Simulation summary

1. unmodified WO$_{3}$(001) in the monoclinic phase, ordered monolayer of the phosphonic acid C18H39O3P (R-PO(OH)2 → RPO3H* + H*, R = octadecyl, H* on a surface anion), 1.84 molecules per square nanometre, with 1 in the computational cell: rev-vdW-DF2 (remark: this kind of calculation missed its lab check; protons moved, so the layer isn't quite the equation's product) monolayer height, measured from the uncoated surface's highest atom to the molecules' highest atom with H omitted 9.3 angstrom
2. bare monoclinic HfO2(-111), ordered monolayer of the carboxylic acid C5H10O2 (R-COOH → RCOO* + H*, R = butyl, H* on a surface anion), 4.58 molecules per nm², 2 per cell: rev-vdW-DF2 (remark: this kind of calculation missed its lab check) monolayer height, measured from the uncoated surface's highest atom to the molecules' highest atom with H omitted 5.5 angstrom
3. bare W(110), ordered monolayer of the thiol C12H10S (R-SH → RS* + ½ H2, R = biphenyl-4-yl), 4.72 molecules per nm², 2 per cell: rev-vdW-DF2 (remark: this kind of calculation missed its lab check) monolayer height, measured from the uncoated surface's highest atom to the molecules' highest atom with H omitted 10.5 angstrom
4. SiO$_{2}$(101) (α-cristobalite, 4.9 single Si-OH/nm²), ordered monolayer of the silanetriol C8H20O3Si (O-H* + R-Si(OH)3 → O-Si(OH)2R* + H2O, R = octyl), 2.45 molecules per square nanometre, with 1 in the computational cell: rev-vdW-DF2 (remark: this kind of calculation missed its lab check; the silanes aren't cross-linked) monolayer height, measured from the uncoated surface's highest atom to the molecules' highest atom with H omitted 6.2 angstrom
5. bare α-Al2O3(0001), ordered monolayer of C6H6O (R-OH → RO* + H*, R = phenyl, H* on a surface anion), 2.56 molecules per nm², 1 per cell: rev-vdW-DF2 (remark: this kind of calculation missed its lab check) monolayer height, measured from the uncoated surface's highest atom to the molecules' highest atom with H omitted 3.9 angstrom
6. bare Ru(0001) surface, ordered monolayer of the phosphonic acid C12H27O3P (R-PO(OH)2 → RPO3* + H2, R = dodecyl), 4.54 molecules per square nanometre, with 2 in the computational cell: rev-vdW-DF2 (remark: this kind of calculation missed its lab check) monolayer height, measured from the uncoated surface's highest atom to the molecules' highest atom with H omitted 15.4 angstrom
7. bare TiN(100), ordered monolayer of the phosphonic acid C8H19O3P (R-PO(OH)2 → RPO3H* + ½ H2, R = octyl), 3.74 molecules per nm², 1 per cell: rev-vdW-DF2 (remark: this kind of calculation missed its lab check) monolayer height, measured from the uncoated surface's highest atom to the molecules' highest atom with H omitted 9.6 angstrom
8. adsorbate-free Cu$_{2}$O(111), ordered monolayer of the thiol C11H25NS (R-SH → RS* + H*, R = 11-aminoundecyl, H* on a surface anion), 3.23 molecules per square nanometre, with 1 in the computational cell: rev-vdW-DF2 (remark: this kind of calculation missed its lab check; a non-stoichiometric surface may be more stable; includes a rearrangement of the surface) monolayer height, measured from the uncoated surface's highest atom to the molecules' highest atom with H omitted 10.9 angstrom
9. bare Mo(110) surface, ordered monolayer of the phosphonic acid C6H7O3P (R-PO(OH)2 → RPO3H* + ½ H2, R = phenyl), 3.58 molecules per square nanometre, with 1 in the computational cell: rev-vdW-DF2 (remark: this kind of calculation missed its lab check) monolayer height, measured from the uncoated surface's highest atom to the molecules' highest atom with H omitted 6.6 angstrom
10. bare Cu(111), ordered monolayer of the phosphonic acid C6H7O3P (R-PO(OH)2 → RPO3H* + ½ H2, R = phenyl), 5.21 molecules per nm², 2 per cell: rev-vdW-DF2 (remark: this kind of calculation missed its lab check) monolayer height, measured from the uncoated surface's highest atom to the molecules' highest atom with H omitted 7.2 angstrom
11. bare Co(0001) surface, ordered monolayer of the sulfonic acid C4H10O3S (R-SO3H → RSO3* + ½ H2, R = butyl), 4.76 molecules per square nanometre, with 1 in the computational cell: rev-vdW-DF2 (remark: this kind of calculation missed its lab check) monolayer height, measured from the uncoated surface's highest atom to the molecules' highest atom with H omitted 7.3 angstrom
12. bare Au(111) surface, ordered monolayer of the phosphonic acid C8H19O3P (R-PO(OH)2 → RPO3* + H2, R = octyl), 3.92 molecules per square nanometre, with 2 in the computational cell: rev-vdW-DF2 (remark: this kind of calculation missed its lab check; without the herringbone reconstruction) monolayer height, measured from the uncoated surface's highest atom to the molecules' highest atom with H omitted 10.3 angstrom
13. clean (101) facet of anatase-phase TiO$_{2}$, ordered monolayer of the thiol C11H24OS (R-SH → RS* + H*, R = 11-hydroxyundecyl, H* on a surface anion), 2.58 molecules per square nanometre, with 1 in the computational cell: rev-vdW-DF2 (remark: this kind of calculation missed its lab check; protons moved, so the layer isn't quite the equation's product) monolayer height, measured from the uncoated surface's highest atom to the molecules' highest atom with H omitted 8.3 angstrom
14. bare Ta(110), ordered monolayer of the thiol C10H5F17S (R-SH → RS* + ½ H2, R = 1H,1H,2H,2H-perfluorodecyl), 3.26 molecules per nm², 1 per cell: rev-vdW-DF2 (remark: this kind of calculation missed its lab check) monolayer height, measured from the uncoated surface's highest atom to the molecules' highest atom with H omitted 13.8 angstrom